Q: What does DFT-r2SCAN give for tetragonal Al3 Co4 Ta1 (I4/mmm, tetragonal)?
A: The second-order elastic constant C11 is 365 GPa, the second-order elastic constant C12 is 91.2 GPa, the second-order elastic constant C13 is 136 GPa, the second-order elastic constant C33 is 322 GPa, the second-order elastic constant C44 is 140 GPa and the second-order elastic constant C66 is 95.8 GPa.

Q: What does DFT-r2SCAN give for hexagonal B2 Dy3 Ni7 (P6_3/mmc, hexagonal)?
A: The second-order elastic constant C11 is 255 GPa, the second-order elastic constant C12 is 97.9 GPa, the second-order elastic constant C13 is 96.7 GPa, the second-order elastic constant C33 is 270 GPa and the second-order elastic constant C44 is 68.1 GPa.

Task: estimate the DFT-r2SCAN result for monoclinic Co2 Ir1 Ni2 (C2/m, monoclinic).
Answer: second-order elastic constant C11 364 GPa, second-order elastic constant C12 206 GPa, second-order elastic constant C13 148 GPa, second-order elastic constant C22 320 GPa, second-order elastic constant C23 185 GPa and second-order elastic constant C33 390 GPa

Task: estimate the DFT-r2SCAN result for orthorhombic Cr1 Si6 Ta2 (C222, orthorhombic).
Answer: second-order elastic constant C11 386 GPa, second-order elastic constant C12 65.6 GPa, second-order elastic constant C13 63.1 GPa, second-order elastic constant C22 334 GPa, second-order elastic constant C23 105 GPa and second-order elastic constant C33 431 GPa